At the transition-state theory on rev-vdW-DF2//r²SCAN+rVV10 level, the reaction Ru(cymene)(chd) → Ru(cymene)* + chd* (Ru(cymene)(chd) = (1,3-cyclohexadiene)(p-cymene)ruthenium) at a full inhibitor layer of butanethiol (bound by BuSH → C4H9S* + ½ H2; 5.6 per nm²) on TiN (100), bare (A = 1.78 nm², P = 10 Pa) (remark: not checked against measurements; a structure isn't fully relaxed; a surface atom is drawn up, over an unknown barrier; from a constrained structure, not a true saddle; its electronic state is in doubt; the final products' energy is unknown; the inhibitors move aside, over an unknown barrier; the reference layer relaxed to a lower form; the top may be a constrained point on the way into the layer; with estimated vibrations) shows a log10 of the site-normalised net rate (s⁻¹) at 150 °C, parallel reactions not considered of -105.0, a log10 of the site-normalised net rate (s⁻¹) at 250 °C, parallel reactions not considered of -85.4 and a log10 of the site-normalised net rate (s⁻¹) at 350 °C, parallel reactions not considered of -72.1.
According to transition-state theory on optB88-vdW//r²SCAN+rVV10, the reaction C4H9S* → C4H8 + SH* at a full inhibitor layer of butanethiol (bound by BuSH → C4H9S* + ½ H2; 6.1 per nm²) on W (110), bare (slab cell with a surface area of 1.48 nm²) (remark: r2SCAN+rVV10 missed its lab check on layers' densities and losses; the loss may only thin the layer; with estimated vibrations) has a log10 of the site-normalised net rate (s⁻¹) at 150 °C, parallel reactions not considered of -10.1, a log10 of the site-normalised net rate (s⁻¹) at 250 °C, parallel reactions not considered of -5.6, a log10 of the site-normalised net rate (s⁻¹) at 350 °C, parallel reactions not considered of -2.6 and a log10 of the site-normalised net rate (s⁻¹) at 450 °C, parallel reactions not considered of -0.4.